DFT results

Calculations on CuAg2Co3 in P3m1, no. 156 with r2SCAN yield a magnetic moment of 0.95 μB/atom. Calculations on Tl3Zn3Nd2 in Pmmm, no. 47 with PET-OMat-S (machine-learned potential) yield a shear modulus (Hill average) of 21.73 GPa, a Young's modulus (Hill average) of 56.92 GPa, a Poisson's ratio (Hill average) of 0.310, a longitudinal speed of sound in a polycrystal of 2.916 km/s, a transverse speed of sound in a polycrystal of 1.531 km/s and an elastic Debye temperature of 175.3 K.